Calculated properties

Crystal & Space group & Theory & Lowest ω_opt(Γ) (< 0 if imaginary) [1/cm] \\
\hline
Sc2CF2 & P-3m1 & HSE06+D3(BJ) & 197.4 \\